Simulation summary

WO3 (amorphous), reaction W-O + H2S → W-SH + H-O of one molecule with one W-O bond, at one 1.94 Å bond picked for a low transition state, with the attacked W bonded to 5 O, and the leaving O to 2 W at an angle of 105° to the bond | r²SCAN+rVV10 (remark: this method missed its lab check on reaction energies; a learned potential made the glass; other bonds change too; its cells are open ones, with large voids; the search is unsure in glasses with a metal; the attacked bond doesn't fully break; counted from a lower form of the glass) | reaction energy ΔE referenced to the isolated molecule and the bare glass, negative if favorable -0.76 eV
the reaction CH3CH2I* → CH2CH2I* + H* on Mo(110) precovered with 1.7 PhEt per nm², 1.75 nm² cell, PhEt: ethylbenzene | harmonic transition-state theory on RPBE//rev-vdW-DF2 (remark: the layer rearranges into a higher form than its reference, and a lower one may exist; the search may have missed a lower arrangement of the layer; the saddle is mainly another motion than the bond's breaking; may be too fast, as any rise to the separated fragments isn't counted; a reactant or product has no intact minimum; further bonds break past the saddle) | log₁₀ of the forward rate constant k_f (s⁻¹) at 200 °C 6.4 | log₁₀ of the forward rate constant k_f (s⁻¹) at 300 °C 7.4 | log₁₀ of the forward rate constant k_f (s⁻¹) at 400 °C 8.2